First-principles data

compound & space group & method & result \\
\hline
CaLa$_2$Al$_9$ & R$\bar{3}$m & DFT (r2SCAN) & modulus of the lanthanum nuclear quadrupole coupling e²Qq/h 0.438 MHz; highest La NQR frequency 0.094 MHz \\
K2Li2SrF7 & C2/m & DFT (r2SCAN) & modulus of the lithium nuclear quadrupole coupling e²Qq/h 0.071 MHz; highest Li NQR frequency 0.036 MHz; EFG tensor eigenvalue V$_{zz}$ for Sr -4.52 ×10²¹ V/m²; asymmetry parameter of the electric field gradient at Sr 0.54; modulus of the strontium nuclear quadrupole coupling e²Qq/h 33.4 MHz; highest Sr NQR frequency 5.42 MHz \\
La2Ni3RuP4 & P-4m2 & DFT (r2SCAN) & modulus of the ruthenium nuclear quadrupole coupling e²Qq/h 88.4 MHz; highest Ru NQR frequency 26.5 MHz \\
BaZn$_2$V$_2$O$_8$ & R$\bar{3}$ & DFT (r2SCAN) & modulus of the zinc nuclear quadrupole coupling e²Qq/h 1.11 MHz; highest Zn NQR frequency 0.333 MHz; EFG tensor eigenvalue V$_{zz}$ for V -0.079 ×10²¹ V/m²; asymmetry parameter of the electric field gradient at V 0.00; modulus of the vanadium nuclear quadrupole coupling e²Qq/h 0.100 MHz; highest V NQR frequency 0.021 MHz \\
Nb$_2$Ru$_5$GeB$_2$ & P4/mbm & DFT (r2SCAN) & modulus of the germanium nuclear quadrupole coupling e²Qq/h 32.2 MHz; highest Ge NQR frequency 5.37 MHz; EFG tensor eigenvalue V$_{zz}$ for B 0.14 ×10²¹ V/m²; asymmetry parameter of the electric field gradient at B 0.74; modulus of the boron nuclear quadrupole coupling e²Qq/h 0.139 MHz; highest B NQR frequency 0.075 MHz \\
NaBa$_4$Ge$_3$S$_{10}$Cl & P6$_3$ & r2SCAN+rVV10 & modulus of the germanium nuclear quadrupole coupling e²Qq/h 36.9 MHz; highest Ge NQR frequency 5.89 MHz; EFG tensor eigenvalue V$_{zz}$ for Cl 2.20 ×10²¹ V/m²; asymmetry parameter of the electric field gradient at Cl 0.00; modulus of the chlorine nuclear quadrupole coupling e²Qq/h 4.34 MHz; highest Cl NQR frequency 2.17 MHz \\
CaZnF4 & I41/amd & DFT (r2SCAN) & modulus of the zinc nuclear quadrupole coupling e²Qq/h 17.6 MHz; highest Zn NQR frequency 5.27 MHz; EFG tensor eigenvalue V$_{zz}$ for F 6.76 ×10²¹ V/m²; asymmetry parameter of the electric field gradient at F 0.33 \\
AlNbCl$_8$ & Cmcm & r2SCAN+rVV10 & modulus of the niobium nuclear quadrupole coupling e²Qq/h 78.3 MHz; highest Nb NQR frequency 12.8 MHz \\
Y2AgCuO4 & P-6m2 & DFT (r2SCAN) & modulus of the copper nuclear quadrupole coupling e²Qq/h 48.0 MHz; highest Cu NQR frequency 24.0 MHz \\
Ba2GdNpO6 & Fm-3m & r2SCAN+U & modulus of the gadolinium nuclear quadrupole coupling e²Qq/h 64.7 MHz; highest Gd NQR frequency 32.4 MHz; EFG tensor eigenvalue V$_{zz}$ for O -1.16 ×10²¹ V/m²; asymmetry parameter of the electric field gradient at O 0.61; modulus of the oxygen nuclear quadrupole coupling e²Qq/h 0.719 MHz; highest O NQR frequency 0.203 MHz \\
SrCuPu2N4 & Cmcm & DFT (r2SCAN) & modulus of the copper nuclear quadrupole coupling e²Qq/h 2.73 MHz; highest Cu NQR frequency 1.40 MHz \\
Zr$_3$Fe$_4$Ge$_2$ & P$\bar{6}$2m & DFT (r2SCAN) & modulus of the germanium nuclear quadrupole coupling e²Qq/h 7.07 MHz; highest Ge NQR frequency 1.17 MHz \\
AcPdScTe$_3$ & P2$_1$/m & r2SCAN+rVV10 & modulus of the scandium nuclear quadrupole coupling e²Qq/h 5.49 MHz; highest Sc NQR frequency 1.14 MHz; EFG tensor eigenvalue V$_{zz}$ for Ac 13.7 ×10²¹ V/m²; asymmetry parameter of the electric field gradient at Ac 0.29 \\
La2Rh3ZnGe4 & P-4m2 & DFT (r2SCAN) & modulus of the zinc nuclear quadrupole coupling e²Qq/h 2.27 MHz; highest Zn NQR frequency 0.682 MHz \\
LaRh3GeB & Cmcm & DFT (r2SCAN) & modulus of the germanium nuclear quadrupole coupling e²Qq/h 52.1 MHz; highest Ge NQR frequency 8.67 MHz; EFG tensor eigenvalue V$_{zz}$ for B 0.63 ×10²¹ V/m²; asymmetry parameter of the electric field gradient at B 0.17; modulus of the boron nuclear quadrupole coupling e²Qq/h 0.623 MHz; highest B NQR frequency 0.313 MHz \\
CH5ClNO3PZn & P21/c & r2SCAN+rVV10 & modulus of the zinc nuclear quadrupole coupling e²Qq/h 6.20 MHz; highest Zn NQR frequency 1.69 MHz; EFG tensor eigenvalue V$_{zz}$ for C 4.02 ×10²¹ V/m²; asymmetry parameter of the electric field gradient at C 0.03; EFG tensor eigenvalue V$_{zz}$ for P 1.10 ×10²¹ V/m²; asymmetry parameter of the electric field gradient at P 0.56 \\
La$_2$MgO$_4$ & Cmce & DFT (r2SCAN) & modulus of the magnesium nuclear quadrupole coupling e²Qq/h 15.8 MHz; highest Mg NQR frequency 4.72 MHz \\
CaLaFe$_2$O$_6$ & Pmn2$_1$ & r2SCAN+U & modulus of the lanthanum nuclear quadrupole coupling e²Qq/h 48.4 MHz; highest La NQR frequency 10.0 MHz \\
HfTi$_2$Sn & Cmcm & DFT (r2SCAN) & modulus of the titanium nuclear quadrupole coupling e²Qq/h 29.1 MHz; highest Ti NQR frequency 6.09 MHz; EFG tensor eigenvalue V$_{zz}$ for Sn 3.96 ×10²¹ V/m²; asymmetry parameter of the electric field gradient at Sn 0.88 \\
LaCuPb & P6$_3$/mmc & DFT (r2SCAN) & modulus of the copper nuclear quadrupole coupling e²Qq/h 29.8 MHz; highest Cu NQR frequency 14.9 MHz; EFG tensor eigenvalue V$_{zz}$ for Pb -6.90 ×10²¹ V/m²; asymmetry parameter of the electric field gradient at Pb 0.00 \\
CsBaVS$_4$ & Pnma & r2SCAN+rVV10 & modulus of the barium nuclear quadrupole coupling e²Qq/h 37.3 MHz; highest Ba NQR frequency 20.3 MHz; EFG tensor eigenvalue V$_{zz}$ for V -0.60 ×10²¹ V/m²; asymmetry parameter of the electric field gradient at V 0.52; modulus of the vanadium nuclear quadrupole coupling e²Qq/h 0.756 MHz; highest V NQR frequency 0.157 MHz \\
C$_{10}$H$_6$Cl$_4$CuI$_2$N$_2$ & C2/m & r2SCAN+rVV10 & modulus of the nitrogen nuclear quadrupole coupling e²Qq/h 2.56 MHz; highest N NQR frequency 2.06 MHz; EFG tensor eigenvalue V$_{zz}$ for I 117 ×10²¹ V/m²; asymmetry parameter of the electric field gradient at I 0.08; modulus of the iodine nuclear quadrupole coupling e²Qq/h 1949 MHz; highest I NQR frequency 584 MHz \\
ordered Hf$_{0.5}$Ti$_{0.5}$Se$_2$ & P2/m & r2SCAN+rVV10 & modulus of the titanium nuclear quadrupole coupling e²Qq/h 10.2 MHz; highest Ti NQR frequency 2.18 MHz \\
Ni$_3$PdPt$_3$ & R$\bar{3}$ & DFT (r2SCAN) & modulus of the palladium nuclear quadrupole coupling e²Qq/h 23.0 MHz; highest Pd NQR frequency 6.91 MHz \\